polar orthorhombic HfO2 (Pca2_1, #29), Zr replacing Hf (ZrHf), charge -1, spin 1/2, about C1 symmetry, nucleus: Hf with 7 O at 2.06 to 2.22 Å, 3.51 Å from the atom with the most spin by DD-PBE0 on HSE06 geometries (remark: hardly checked against measurements for such a metal; the electron may be partly the host's own; the isotropic part lacks core polarization) → A_iso(¹⁷⁷Hf) 25.4 MHz, dipolar ¹⁷⁷Hf hyperfine coupling constant T (A∥ = a_iso + 2T) -0.75 MHz